DFT (r2SCAN) gives a (010)-oriented surface of MoGaAl [#63] a surface energy of 1.90 J m⁻². DFT (r2SCAN) predicts that the (11-23) surface of Ni6GeP2 [P-62c] (no spin) has a surface energy of 1.37 J m⁻².